Calculated properties

formula, space group, case, functional, remark, result
cubic cesium hexaiodotellurate, Fm3̄m, "V_Te center, in equilibrium with the competing phases the host would decompose into", r2SCAN+rVV10 with HSE06 band edges, -, formation energy with Fermi level at valence band top (charge +4) 2.36 eV; formation energy with Fermi level at valence band top (charge +3) 2.25 eV; formation energy with Fermi level at valence band top (charge +2) 1.41 eV; formation energy with Fermi level at valence band top (charge +1) 1.69 eV; formation energy with Fermi level at valence band top (charge 0) 2.14 eV; formation energy with Fermi level at valence band top (charge -1) 3.54 eV
tetragonal HgCd₃Te₄, I4̄2m, "Te_Hg center, under the most favorable growth conditions for the defect", r2SCAN+rVV10 with HSE06 band edges, further charges may be stable, formation energy with Fermi level at valence band top (charge +2) 0.96 eV; formation energy with Fermi level at valence band top (charge +1) 1.06 eV; formation energy with Fermi level at valence band top (charge 0) 1.44 eV; formation energy with Fermi level at valence band top (charge -1) 2.61 eV; formation energy with Fermi level at valence band top (charge -2) 3.70 eV
triclinic Zr₂ON₂, P1, "C_O center, lattice site 1a (0.29 0.3 0.82), growth environment most favourable for its incorporation", r2SCAN with HSE06 band edges, further charges may be stable, formation energy with Fermi level at valence band top (charge -2) 6.67 eV
BaSb2O6, P-31m, "N on O's site, in the growth that favours it most", r2SCAN with HSE06 band edges, -, formation energy with Fermi level at valence band top (charge +1) 1.97 eV; formation energy with Fermi level at valence band top (charge 0) 3.40 eV; formation energy with Fermi level at valence band top (charge -1) 6.40 eV